| Crystal | Symmetry | System | Method | Calculated E_gap [eV] |
|---|---|---|---|---|
| Sc3InN4 | Pmmm | +1.2% biaxial strain in the (010) plane | DFT-PBEsol | 0.61 |